Within HSE06, Sr$_3$Al$_3$TaSi$_2$O$_{14}$ (P321) is found to have a total magnetic moment per atom of 0.00 μ_B/atom. Within r²SCAN, Sc2ZrSiO4(AsO4)2 (Imma) is found to have a total magnetic moment per atom of 0.00 μ_B/atom.